DFT results

Cmcm ScGe(010) on Pm-3m NiAl(110) | r²SCAN+rVV10 | work of separation: 2.37 J/m2 | minimum distance across the interface d$_{min}$: 2.51 angstrom | ΔΦ (film relative to the substrate): -2.01 eV